Calculated properties

Measurements on Ru2Gd (P63/mmc) find a = 5.276, c = 8.904 Å (MgZn2 type (C14)). We ran AM05 on Ru2Gd in P6_3/mmc and found that its lattice parameter a is 5.198 Å and its cell length c is 8.856 Å.